Simulation summary

A hole trapped by its own lattice distortion in Fr₃Lu(PO₄)₂ (P3̄m1) was studied in r2SCAN, where its EST equals 0.91 eV, its energy level above the valence band maximum equals 2.26 eV and its lattice deformation energy equals 1.35 eV. Within r²SCAN+rVV10, a small electron polaron in CuHgSeBr (Pmma) (remark: no self-trapped carrier was found) is found to have an EST of 0.00 eV. Within r2SCAN, a self-trapped electron in Sr3SbBO3 (P63/mmc) (remark: no self-trapped carrier was found) is found to have an EST of 0.00 eV. Within r2SCAN, a small electron polaron in MgZnSeS (R3m) (remark: no self-trapped carrier was found) is found to have an EST of 0.00 eV.